Simulation summary

Ti5 W1 (P4/mmm) was studied in PET-OMat-S (machine-learned potential), where its formation energy equals 0.07 eV/atom.